Computed values

| Compound | Space group | Method | Li-site V_zz [×10²¹ V/m²] | Cu-site V_zz [×10²¹ V/m²] | Electric field gradient asymmetry η at the copper nucleus | Magnitude of e²qQ/h at the Cu site [MHz] | Highest nuclear quadrupole resonance frequency of copper [MHz] | Se-site V_zz [×10²¹ V/m²] |
|---|---|---|---|---|---|---|---|---|
| Pu2CuLiO2Se2 | P-4m2, tetragonal | r2SCAN | 0.00 | -0.30 | 0.00 | 1.60 | 0.799 | 7.21 |